DFT results

formula	case	method	remark	result
O diffusion along the coherent interface of W(001) with TiN(001)	commensurate 1:1 interface supercell, rotated 0°, TiN strained 5.9%/5.9%	RPBE	the same calculation in r2SCAN missed its lab check; an idealized interface	energy penalty for substitutional occupancy by O relative to its most stable state there 1.15 eV; interstitial O energy relative to the most stable O site there 0.00 eV
reaction Ni(CH2CHCH2)Cp(g) + 16 N2O(g) → Ni(s) + 8 CO2(g) + 5 H2(g) + 16 N2(g)	-	optB88-vdW//rev-vdW-DF2	this method missed its lab check, putting depositions too far uphill	reaction energy without zero-point or thermal corrections -38.78 eV; Gibbs free energy of reaction at 200 °C and 1 bar partial pressure of each gas -48.18 eV; Gibbs free energy of reaction at 300 °C and 1 bar partial pressure of each gas -49.83 eV; Gibbs free energy of reaction at 400 °C and 1 bar partial pressure of each gas -51.51 eV
m-hafnia	Al-on-Hf substitution next to a Nb-on-Hf substitution, charge state +1, total spin 1/2, approximate point group C1	DFT-HSE06	a lower, rearranged state exists	total spin population on the Al atoms -0.01 electrons; total spin population on the Hf atoms -0.02 electrons; total spin population on the Nb atoms 0.00 electrons; total spin population on the O atoms 1.03 electrons
the reaction Si2H6* → 2 SiH3* on Ni/Si-terminated NiSi(111) precovered with 1.3 iPr-amd per nm²	1.54 nm² cell, iPr-amd: N,N'-diisopropylacetamidinate	optB88-vdW//rev-vdW-DF2	not checked against measurements; an adsorbed state may be short-lived	ΔE_rxn (species adsorbed separately) -1.14 eV
amorphous InGaO_x (In/Ga = 1/5)	In atom (bonded to 6 O at 2.05 to 2.55 Å), quenched structure 3, no defects	r²SCAN with semicore states	such values missed their lab check, which had only other elements; a learned potential made the glass	indium-115 quadrupolar coupling C_Q 272 MHz
rearranged form of fluorinated α-Al2O3(1-102), with terminal F and bridging F, after replacing 3.3 O per nm² by 2 F each	reaction O(surface) + 2 HF(g) → 2 F(surface) + H2O(g), 1.22 nm² cell	rev-vdW-DF2//r²SCAN+rVV10	not checked against measurements; a rebuilt layer, which a real surface needn't reach	integral reaction energy at this coverage, averaged from zero coverage -1.53 eV; ΔE_r averaged over the coverage interval starting at 2.5 nm⁻² and ending at this coverage -1.20 eV
cyclo[C(CH₂CH₃)(SiI₃)CHCHCHCH]* → EtCp* + SiI₃* on Co/Si-terminated CoSi₂(110)	-	harmonic transition-state theory on r²SCAN+rVV10//rev-vdW-DF2	the same calculation in rev-vdW-DF2 missed its lab check on barriers	log10 k_f(200 °C) in s⁻¹ 8.3; log10 k_f(300 °C) in s⁻¹ 8.9; log10 k_f(400 °C) in s⁻¹ 9.3; log10 of the reverse rate constant in s⁻¹ at 300 °C, per site at unit coverages -8.5; log₁₀ of the surface reaction probability per collision from the gas phase at 300 °C 0.0
Zn-Hf co-doped wurtzite AlN with 8.33% Zn and 8.33% Hf on the cation sites	(0001) film, equibiaxial strain -3%, one SQS realization (Al₄₀Zn₄Hf₄N₄₈), lowest unconstrained path found for polarization switching in 48 f.u.	HSE06 on r²SCAN+rVV10 geometries	not checked against measurements	ferroelectric switching barrier 91.6 meV per formula unit